Computed values

harmonic transition-state theory on r2SCAN+rVV10//rev-vdW-DF2 run on the reaction NH3* → NH2* + H* on Ru(10-15) precovered with 1.2 dmbd per nm², 1.69 nm² cell, dmbd: 2,3-dimethylbutadiene (remark: the same calculation in rev-vdW-DF2 missed its lab check on clean surfaces' barriers; any barrier to entering the layer is left out) finished: decadic logarithm of the reactive sticking coefficient at 300 °C in the absence of blocking by the layer = 0.0